First-principles data

Calculations on B on Ga's site in alpha-Ga2O3 (space group R-3c) (charge +4, B relaxed off the site, no free-carrier scattering, averaged over directions) with HSE06 (partly with r2SCAN force constants) + T-matrix and Boltzmann transport (remark: the same calculation in r2SCAN missed its lab check on dopants that give free carriers; the defect's scattering is probably a little low; rough, as an atom is too loosely held to be harmonic) yield a defect concentration giving ΔκL/κL,0 = −10% at room temperature of 9.9e+18 cm^-3 and a defect concentration giving ΔκL/κL,0 = −50% at room temperature of 1.5e+20 cm^-3.

With r2SCAN + T-matrix and Boltzmann transport, we obtain for the point defect Fe_{i} in α-alumina (space group R-3c, #167) (defects with charge +1 and 3 unpaired electrons, no phonon scattering by free carriers, mean over crystal directions) (remark: this method missed its lab check on dopants that give free carriers; the defect's scattering is probably a little low; leaves out scattering by the defect's spin or reorientation) a defect concentration giving ΔκL/κL,0 = −10% at room temperature of 2.2e+19 cm^-3 and a defect concentration giving ΔκL/κL,0 = −50% at room temperature of 3.4e+20 cm^-3.

With r2SCAN + T-matrix and Boltzmann transport, we obtain for interstitial Cl in zinc-blende BP (space group F-43m) (charge +1, no free-carrier scattering) (remark: this method missed its lab check on dopants that give free carriers) a defect concentration giving ΔκL/κL,0 = −10% at room temperature of 3.6e+18 cm^-3 and a defect concentration giving ΔκL/κL,0 = −50% at room temperature of 5.8e+19 cm^-3.

Calculations on the point defect Cu_{i} in rutile tin dioxide (space group P4_2/mnm, #136) (charge state +2, 1 unpaired electron, free-carrier scattering neglected, directionally averaged) with HSE06 (partly with r2SCAN force constants) + T-matrix and Boltzmann transport (remark: the same calculation in r2SCAN missed its lab check on dopants that give free carriers; the defect's scattering is probably a little low; leaves out scattering by the defect's spin or reorientation) yield a defect concentration giving ΔκL/κL,0 = −10% at room temperature of 1.4e+19 cm^-3 and a defect concentration giving ΔκL/κL,0 = −50% at room temperature of 2e+20 cm^-3.